First-principles data

When Fe (elemental iron) [#139] is calculated with PBE, the lattice constant a is 2.421 Å and the lattice constant c is 3.681 Å. We ran r2SCAN on cadmium substituting for aluminum in Al1 As2 Ga3 P2 [#1] (on 1 of 4 sublattice sites) and found that its lattice constant a is 3.954 Å, its lattice constant b is 6.844 Å, its lattice constant c is 6.828 Å, its mean distance from the doped site to its 4 nearest neighbours is 2.539 Å and its change in volume per atom is 1.232 %. We ran r2SCAN on manganese substituting for aluminum (site 2 of 3) in Al1 Ga1 N2 [#156] (on 1 of 12 sublattice sites) and found that its lattice constant a is 3.158 Å, its lattice constant c is 15.24 Å, its mean distance from the doped site to its 4 nearest neighbours is 1.972 Å and its change in volume per atom is 0.574 %. We ran PBEsol on HfSnS4 [P21] and found that its lattice constant a is 6.265 Å, its lattice constant b is 6.056 Å, its lattice constant c is 6.756 Å, its density is 5.560 g/cm³, its mean distance to the nearest neighbour is 2.491 Å and its β of the conventional cell is 97.50 °. We ran PBEsol on Mg1 Ni4 O5 [#166] and found that its lattice constant a is 2.945 Å and its lattice constant c is 35.36 Å. We ran PBE on Cl substituting for O (site 3 of 8) in Ti3VO8 [Pm] (1 in 16) and found that its lattice constant a is 6.004 Å, its lattice constant b is 3.774 Å, its lattice constant c is 8.932 Å, its mean distance from the doped site to its 2 nearest neighbours is 2.415 Å and its change in volume per atom is 0.491 %. When Mo1 Si4 Ta1 V2 [#25] is calculated with PBEsol, the lattice constant a is 3.040 Å, the lattice constant b is 7.771 Å and the lattice constant c is 4.726 Å. When Al2 As1 Ga2 Sb3 [#160] is calculated with PBE, the lattice constant a is 4.328 Å, the lattice constant c is 42.23 Å, the density is 4.608 g/cm³, the mean distance to the nearest neighbour is 2.612 Å and the shortest distance between two atoms is 2.483 Å. We ran PBEsol on a substitutional gold atom in hcp elemental ruthenium [#194] (4.17% Au doping) and found that its lattice constant a is 2.699 Å, its lattice constant c is 4.266 Å, its mean distance from the doped site to its 12 nearest neighbours is 2.708 Å and its change in volume per atom is 0.975 %. We ran PBEsol on Cd2HgTe3 [I-4m2] and found that its lattice constant a is 4.617 Å and its lattice constant c is 19.43 Å. We ran PBE on P substituting for C (next to 6 Nb) in HfNbAlC [P-3m1] (1 in 8) and found that its lattice constant a is 3.236 Å, its lattice constant c is 14.16 Å, its mean distance from the doped site to its 6 nearest neighbours is 2.351 Å and its change in volume per atom is 2.480 %. When Ti5Ga4 [P63/mcm] is calculated with PBEsol, the lattice constant a is 7.778 Å and the lattice constant c is 5.331 Å. As measured, it has a = 7.861, c = 5.452 Å (Ti5Ga4 type). When aluminum substituting for nickel (next to 3 As and 3 Se) in As3 Ni4 Se5 [#146] (on 1 of 8 sublattice sites) is calculated with PBEsol, the lattice constant a is 8.267 Å, the lattice constant c is 10.14 Å, the mean distance from the doped site to its 6 nearest neighbours is 2.541 Å and the change in volume per atom is 2.716 %. We ran PBEsol on cobalt substituting for platinum in Pd1 Pt1 Si1 [#119] (on 1 of 8 sublattice sites) and found that its lattice constant a is 3.988 Å, its lattice constant c is 5.636 Å, its mean distance from the doped site to its 4 nearest neighbours is 2.362 Å and its change in volume per atom is -1.491 %. We ran PBE on Cu substituting for Co in Co [Fm-3m] (1 in 27) and found that its lattice constant a is 3.521 Å, its mean distance from the doped site to its 12 nearest neighbours is 2.517 Å and its change in volume per atom is 0.302 %. When nickel substituting for tin in Ba2 O6 Sn1 Ti1 [#99] (on 1 of 4 sublattice sites) is calculated with PBEsol, the lattice constant a is 5.673 Å, the lattice constant c is 4.085 Å, the mean distance from the doped site to its 6 nearest neighbours is 1.958 Å and the change in volume per atom is -2.695 %.